Calculated properties

We ran rev-vdW-DF2 on hexagonal MoTe₄W (P6̄m2) (-0.8% (0001) biaxial strain) and found that its strain normal to the (0001) plane is 0.415 %.

We ran PBEsol on hexagonal InO₃Sc (P6₃/mmc) (+0.5% (0001) biaxial strain) and found that its strain normal to the (0001) plane is -0.374 %.

When rhombohedral LaO₆Y₃ (R3) (+1.2% (0001) biaxial strain) is calculated with PBEsol, the strain normal to the (0001) plane is -1.287 %.

When beta-quartz silica (-3% (0001) biaxial strain) is calculated with PBEsol, the strain normal to the (0001) plane is 3.484 %.